Task: estimate the DFT-r2SCAN result for a Ga atom (bonded to 4 O; 3.23 Å from the defect) at interstitial H (charge -1; as a hydroxyl; nearest metals In at 2.5 Å, Ga at 2.5 Å, Ga at 2.6 Å, Zn at 2.6 Å and In at 3.1 Å) in underdense amorphous InGaZnO4 of density 5.53 g/cm³ (remark: such values missed their lab check; a learned potential made the glass; metals trap two of the electrons, and in HSE06 such forms are almost never as stable as charge +1; includes a lasting rearrangement of the glass).
Answer: ⁷¹Ga quadrupolar coupling constant C_Q 10.1 MHz and EFG tensor asymmetry 0.37